{"formula": "orthorhombic MgN2Si", "case": "+2% uniaxial strain along [100]", "xc": "MS2", "mean electron effective mass [electron masses]": 0.34}
{"formula": "trigonal C6GeSi5", "sg": "P3m1", "xc": "GFN1-xTB (tight binding)", "mean electron effective mass [electron masses]": 0.66}